PBEsol run on β-phase Si3N4 (0001) surface with areal densities of 6.0 NH2/nm² and 6.0 NH/nm², band of the symmetric N-H stretch of NH2 bonded to Si (one mode per cell) at the reacting site before the step N-MoF5* + N2H4 → N-MoF4(NHNH2)* + HF (earlier: MoF6 binds at N-H and loses F as HF; one surface proton had also moved), 1.5 nm² cell (remark: such values missed their lab check in r2SCAN+rVV10) finished: harmonic wavenumber = 3407 cm-1
rev-vdW-DF2 run on alpha-cristobalite SiO2 (101) surface carrying 4.9 × 10¹⁴ single silanols/cm², band of the Si-O stretch of OH bonded to Si (mixed with the bend of CH bonded to two C and Hf; motion of the slab's own bonds; the lower in wavenumber of 2 such; 2 modes per cell) at the reacting site after the step O-H* + HfCp(NMe2)3 → O-Hf(C5H5)(NMe2)2* + HNMe2, 1.6 nm² cell (remark: such values missed their lab check in r2SCAN+rVV10; the product may have lower forms) finished: harmonic wavenumber (intensity-weighted mean) = 882 cm-1
r²SCAN run on bixbyite In2O3 (space group Ia-3), interstitial H next to interstitial O, charge -1, C3 symmetry, local vibrational mode: the 5th highest of 5, in a phonon gap (remark: its lab check passed, but had no case like this; may lie within the host's longitudinal optical band) finished: harmonic wavenumber = 270 cm-1, harmonic wavenumber (¹⁸O in place of ¹⁶O at the defect's O) = 268 cm-1
RPBE at r²SCAN's lattice run on wurtzite gallium mononitride, H_{i}–H_{i} center, charge 0, C3v symmetry, local vibrational mode: the 3rd highest of 3, mainly a rattling of the whole H2 molecule finished: harmonic wavenumber = 882 cm-1
ωB97X-D3(BJ) run on gaseous NbCl3⁻, quartet, anion of: niobium trichloride finished: harmonic wavenumber (mode 1 of 6 in ascending order) = 46 cm-1, harmonic wavenumber (mode 2 of 6 in ascending order) = 78 cm-1, harmonic wavenumber (mode 3 of 6 in ascending order) = 78 cm-1, harmonic wavenumber (mode 4 of 6 in ascending order) = 306 cm-1, harmonic wavenumber (mode 5 of 6 in ascending order) = 356 cm-1, harmonic wavenumber (mode 6 of 6 in ascending order) = 356 cm-1
HSE06 at r²SCAN's lattice run on baddeleyite (zirconium oxide), V_{O}–H_{i} center, charge +1, at a 3-fold site of O, C1 symmetry, local vibrational mode: the highest of 2 (remark: the H fills the vacancy) finished: harmonic wavenumber = 1318 cm-1
rev-vdW-DF2 run on fluorinated wurtzite ZnO(10-10), with 11.9 F per nm², band of the antisymmetric Zn-F stretch of F bonded to two Zn (mixed with the skeletal bend at Zn bonded to two F and two O; skeletal bend at Zn bonded to four F and O; the higher in wavenumber of 2 such; 8 modes per cell), 1.3 nm² cell (remark: such values missed their lab check in r2SCAN+rVV10) finished: harmonic wavenumber (intensity-weighted mean) = 397 cm-1
r²SCAN+rVV10 run on bare AlN(10-10), band of the umbrella of CH3 bonded to Si (mixed with the umbrella of CH3 bonded to Al and Si; 2 modes per cell) at the reacting site after the step SiMe3(NMe2) → SiMe3* + NMe2*, 0.9 nm² cell (remark: the product may have lower forms) finished: harmonic wavenumber (intensity-weighted mean) = 1263 cm-1
ωB97X-D3(BJ) run on gaseous Ge(NH2)⁺, singlet, cation of: amidogermanium finished: harmonic wavenumber (mode 1 of 6 in ascending order) = 600 cm-1, harmonic wavenumber (mode 2 of 6 in ascending order) = 600 cm-1, harmonic wavenumber (mode 3 of 6 in ascending order) = 817 cm-1, harmonic wavenumber (mode 4 of 6 in ascending order) = 1550 cm-1, harmonic wavenumber (mode 5 of 6 in ascending order) = 3511 cm-1, harmonic wavenumber (mode 6 of 6 in ascending order) = 3600 cm-1
rev-vdW-DF2 run on hydroxylated α-Al2O3(0001), with 15.3 bridging OH per nm², band of the antisymmetric Mo-O stretch of O bonded to two Al and Mo (mixed with the bend of OH bonded to two Al; skeletal bend at Al bonded to six O; one mode per cell) at the reacting site after the step O-H* + O-MoF5* → (O)2MoF4* + HF (earlier: MoF6 binds at O-H and loses F as HF), 1.4 nm² cell (remark: such values missed their lab check in r2SCAN+rVV10; the product may have lower forms; less sure, as it couples to atoms that were held) finished: harmonic wavenumber = 719 cm-1
RPBE at r²SCAN's lattice run on monoclinic HfO2 (space group P21/c), C on O's site next to Sn on Hf's site, charge +4, at a 3-fold site of O, C1 symmetry, local vibrational mode: the 2nd highest of 3 (remark: its lab check passed, but had no case like this) finished: harmonic wavenumber = 1328 cm-1
r²SCAN+rVV10 run on H-terminated Si(100)-(2×1) (one H per dimer atom), band of the Si-H stretch of SiH bonded to three Si (2 modes per cell) at the reacting site after the step Si-H* + RuCp2 → Si-Ru(C5H5)* + CpH, 1.2 nm² cell (remark: the product may have lower forms) finished: harmonic wavenumber (intensity-weighted mean) = 2137 cm-1, anharmonic wavenumber (Morse estimate) = 2057 cm-1, harmonic wavenumber with D in place of H = 1537 cm-1
PBEsol run on 2H-tungsten(IV) sulfide, H_{i}–H_{i} center, 2H polytype, at the measured lattice, charge 0, C2h symmetry, local vibrational mode: the 2nd highest of 5, mainly a rattling of the whole H2 molecule finished: harmonic wavenumber = 691 cm-1
ωB97X-D3(BJ) run on gaseous ClCO⁻, singlet, in loosely held pieces, anion of: chloroformyl radical finished: harmonic wavenumber (mode 1 of 3 in ascending order) = 92 cm-1, harmonic wavenumber (mode 2 of 3 in ascending order) = 183 cm-1, harmonic wavenumber (mode 3 of 3 in ascending order) = 2189 cm-1
RPBE at r²SCAN's lattice run on 4H-carborundum, O_{C}–H_{i} center, 4H polytype, charge -1, C1 symmetry, local vibrational mode: the highest of 4 finished: harmonic wavenumber = 1826 cm-1
HSE06 at r²SCAN's lattice run on Si2N2O (space group Cmc21), P on Si's site next to interstitial H, charge 0, C1 symmetry, local vibrational mode: the 2nd highest of 4, a bend or wag of H across its bond to P finished: harmonic wavenumber = 1416 cm-1
ωB97X-D3(BJ) run on gaseous SiH2Cl, name: chlorosilyl radical finished: harmonic wavenumber (mode 1 of 6 in ascending order) = 560 cm-1, harmonic wavenumber (mode 2 of 6 in ascending order) = 660 cm-1, harmonic wavenumber (mode 3 of 6 in ascending order) = 742 cm-1, harmonic wavenumber (mode 4 of 6 in ascending order) = 930 cm-1, harmonic wavenumber (mode 5 of 6 in ascending order) = 2221 cm-1, harmonic wavenumber (mode 6 of 6 in ascending order) = 2252 cm-1
rev-vdW-DF2 run on otherwise hydrogen-covered germanium (110) face, band of the antisymmetric deformation of GeH3 bonded to Ge (2 modes per cell) at the reacting site after the step GeH4(g) → GeH3* + H* (at two bonded surface atoms (bare Ge and bare Ge)), 1.4 nm² cell (remark: the product may have lower forms) finished: harmonic wavenumber (intensity-weighted mean) = 839 cm-1
ωB97X-D3(BJ) run on gaseous GeClBr2⁺, singlet, cation of: dibromochlorogermyl radical finished: harmonic wavenumber (mode 1 of 6 in ascending order) = 99 cm-1, harmonic wavenumber (mode 2 of 6 in ascending order) = 127 cm-1, harmonic wavenumber (mode 3 of 6 in ascending order) = 133 cm-1, harmonic wavenumber (mode 4 of 6 in ascending order) = 306 cm-1, harmonic wavenumber (mode 5 of 6 in ascending order) = 430 cm-1, harmonic wavenumber (mode 6 of 6 in ascending order) = 533 cm-1
r²SCAN+rVV10 run on clean Si0.75Ge0.25(001)-2×1, band of the Si-Ge stretch of GeH3 bonded to Si (mixed with the motion of the slab's own bonds; one mode per cell) at the reacting site after the step GeH4(g) → GeH3* + H* (at the two atoms of one dimer (bare Si and bare Si)), 2.4 nm² cell (remark: the product may have lower forms) finished: harmonic wavenumber = 419 cm-1
rev-vdW-DF2 run on clean Ru(0001), band of the wag of NH2 bonded to two Ru (one mode per cell) at the reacting site after the step NH3 → NH2* + H* (NH3 dissociates at a bond to H), 1.0 nm² cell (remark: such values missed their lab check in r2SCAN+rVV10; the product may have lower forms) finished: harmonic wavenumber = 715 cm-1
PBEsol at r²SCAN's lattice run on hafnon (hafnium(IV) silicate), V_{O}–H_{i} center, charge +1, Cs symmetry, local vibrational mode: the highest of 2, mainly a stretch of Si-H (remark: the H fills the vacancy; rough, as the stretch pulls hard on its neighbours) finished: harmonic wavenumber = 1972 cm-1
ωB97X-D3(BJ) run on gaseous BiCl2, name: bismuth dichloride finished: harmonic wavenumber (mode 1 of 3 in ascending order) = 110 cm-1, harmonic wavenumber (mode 2 of 3 in ascending order) = 344 cm-1, harmonic wavenumber (mode 3 of 3 in ascending order) = 363 cm-1